First-principles data

At the DFT (LDA) level, a (100)-oriented surface of CdRb2FCl3 in Immm (11.1 Å film) (remark: doubtful: it includes the strain energy of another functional's geometry) shows a surface formation energy of 0.35 J m⁻². At the DFT-PBEsol level, a (100)-oriented surface of Zn9Sc2Ca in C2/m (12.8 Å film) shows a surface formation energy of 1.31 J m⁻². According to DFT-r2SCAN, a (101)-oriented surface of Co2SrSb2 in I4/mmm (8.0 Å film) has a surface formation energy of 0.71 J m⁻². At the DFT-HSE06 level, the (11-20) surface of RbZnP in P-6m2 (12.2 Å film) shows a surface formation energy of 0.41 J m⁻². According to SG4, the (010) surface of ZrCoSi in Pnma (5.7 Å film) (remark: doubtful: it includes the strain energy of another functional's geometry) has a surface formation energy of 2.66 J m⁻². According to HISS, the (100) surface of Ni3GeSe4 in I-42m (10.7 Å film) (remark: doubtful: it includes the strain energy of another functional's geometry) has a surface formation energy of 0.49 J m⁻². At the DFT-r2SCAN level, a (100)-oriented surface of ZnScMg2 in I4/mmm (9.0 Å film) shows a surface formation energy of 1.13 J m⁻². According to PET-MAD-S 1.6 (machine-learned potential), a (110)-oriented surface of AlYSi in I4_1md (5.7 Å film) has a surface formation energy of 1.15 J m⁻².